Compound, Space group, System, Method, Remark, "[ρ(B) − ρ(0)]/ρ(0) (orbital, B ⊥ J, mean of three axes, Bλ = 100 T nm) [%]", "[ρ(B) − ρ(0)]/ρ(0) (orbital, B ⊥ J, mean of three axes, Bλ = 1000 T nm) [%]", Orbital Δρ∥/ρ0 averaged over three axes at Bℓ = 100 T·nm [%], Orbital Δρ∥/ρ0 averaged over three axes at Bℓ = 1000 T·nm [%]
KCu4Sb2, R-3m, r2SCAN structure, HSE06 + Boltzmann transport with a constant mean free path, not checked against measurements, 1.2, 45, 1.1, 15
CsCl-type ScZn, -, r2SCAN-relaxed structure, r²SCAN + Boltzmann transport with a constant mean free path, not checked against measurements, 0.94, 20, 0.22, 4.3
Pt1 Si1 Zr1, Pnma, "r2SCAN cell and atomic positions, with c > a > b", PBEsol + Boltzmann transport with a constant mean free path, not checked against measurements, 3.8, 130, 1.0, 16
Nb1 P1 Rh1, Pnma, "r2SCAN cell and atomic positions, with c > a > b", r²SCAN + Boltzmann transport with a constant mean free path, not checked against measurements, 2.1, 56, 1.5, 31